Calculated properties

Mo3Ir (Pm-3n), (211) surface; r2SCAN; work function Φ 4.53 eV
Ti2AgBe2(301) surface (P4/mbm, No. 127); r2SCAN; work function Φ 4.14 eV